Calculations on Ba$_{2}$CrMn$_{2}$P$_{2}$O$_{2}$ (I4/mmm, No. 139) (transition: Néel) with r²SCAN linear response yield a mean-field Néel temperature by linear response of 1220 K.